Simulation summary

rev-vdW-DF2 gives AlH2(N(CH3)2) on the Al/Rh-terminated RhAl(110) surface a nearest surface Rh distance from adsorbate Al of 2.43 angstrom, a shortest bond from adsorbate Al to surface Al of 2.92 angstrom, a nearest surface Rh distance from adsorbate H of 1.65 angstrom, a r(Al–N) within the adsorbate of 1.78 angstrom, a r(C–N) within the adsorbate of 1.46 angstrom and a longest intra-adsorbate Al-H bond length of 2.00 angstrom.